ScZr7 in Immm, (100) surface, 7.8 Å film | DFT-PBEsol | density of states within about 0.2 eV of the Fermi level: 1.392 states/eV per atom